Formula	Symmetry	Functional	Elastic tensor component C44 [GPa]	Maximum site-projected spin moment [Bohr magnetons]	Poisson's ratio (Voigt–Reuss–Hill average)	Longitudinal acoustic velocity (polycrystalline average) [km s⁻¹]	Isotropic aggregate VS [km s⁻¹]	Debye temperature from elastic wave velocities [K]
Co3Fe	Pm-3m, cubic	optB88-vdW	127.2	2.529	0.316	6.058	3.141	471.1